First-principles data

Formula  System  Theory  Length of the new B-Ge bond in the product [Å]  Length of the new Cl-Si bond in the product [Å]
Si(001)-(2×1):H surface, apart from the reacting sites  reaction BCl3(g) → BCl2* + Cl* (dissociative adsorption; BCl2 goes to the Ge atom and Cl to the Si atom) at neighbouring atoms of two dimers in one row (bare Si and bare Ge), 2.36 nm² surface cell  r²SCAN+rVV10  2.05  2.09